Computed values

Formula  Case  Functional  Remark  Arrhenius activation energy at 250 °C, relative to the adsorbed state [eV]  log10 of the rate constant from the adsorbed state in s⁻¹ at 250 °C  log10(k_rev/s⁻¹) at 250 °C  log10 of the desorption rate constant of the gaseous product in s⁻¹ at 250 °C  log10 γ (γ = reaction probability per collision) at 250 °C
NH₂/NH-terminated amorphous Si₃N₄ (4.3 NH₂/nm², 4.3 NH/nm²)  reaction N-H* + HfCp2Me2 → N-Hf(C5H5)2Me* + CH4 (HfCp2Me2 = bis(cyclopentadienyl)dimethylhafnium) at a full inhibitor layer of acetic acid (bound by AcOH + NH2* → C2H3O2* + NH3; 4.3 per nm²), less one molecule per cell,, 1.16 nm² cell, gas at 10 Pa  transition-state theory on ωB97M-V//r²SCAN+rVV10  not checked against measurements; its edge-sharing tetrahedra may be unusually reactive; one patch of a glass that a learned potential made; the slab has a lower form; with estimated vibrations  1.58  -4.7  -11.0  12.9  -13.4